DFT results

clean monoclinic HfO2(-111) slab, Hf atom (bonded to 3 N and 5 C, and to 2 O of the surface) of intact adsorbed HfCp(NMe2)3, θ = 0.76 nm⁻²
functional: PBEsol ΔSCF on r2SCAN+rVV10 geometries
remark: not checked against measurements; less sure for a transition metal in a compound
ΔBE(Hf 4f7/2) relative to Hf bonded to 3 N and 5 C in HfCp(NMe2)3(g): 0.68 eV

amorphous SiO2 with 4.1 OH per nm², Hf atom (in a molecule with no bond to the surface; bonded to 12 C) of intact adsorbed HfCp2Me2, coverage 0.69 per nm²
functional: HSE06 ΔSCF on r2SCAN+rVV10 geometries
remark: not checked against measurements; one small patch, and a learned potential made the glass; the surface is metastable, as it has a lower form; less sure for a transition metal in a compound
core-level Hf 4f7/2 binding-energy shift (relative to Hf bonded to 12 C in gaseous HfCp2Me2): -0.18 eV

(111) face of TiN with a full O adlayer, one-third H-capped, occupying the positions of the missing next N layer, Hf atom (bonded to 4 Br, and to O of the surface) of intact adsorbed HfBr4, θ = 1.08 nm⁻²
functional: PBEsol ΔSCF on r2SCAN+rVV10 geometries
remark: not checked against measurements; an idealized termination; less sure for a transition metal in a compound
Hf 4f7/2 binding energy shift relative to Hf bonded to 4 Br in gas-phase HfBr4, with the work function of the adsorbate-free surface added: -3.46 eV

(0001) surface of β-Si3N4 with NH2 and NH coverages of 6.0 and 6.0 nm⁻², Hf atom (in C4H12HfN2; bonded to 2 N, and to 3 N of the surface) of the adsorbed product of the step N-H* + N-Hf(NMe2)3* → (N)2Hf(NMe2)2* + HNMe2 (earlier: Hf(NMe2)4 binds at N-H and loses NMe2 as HNMe2), θ = 0.67 nm⁻²
functional: PBEsol ΔSCF on r2SCAN+rVV10 geometries
remark: not checked against measurements; the product may have lower forms; less sure for a transition metal in a compound
Hf 4f7/2 chemical shift ΔEB relative to Hf with 4 N nearest neighbours in Hf(NMe2)4 vapour: -0.96 eV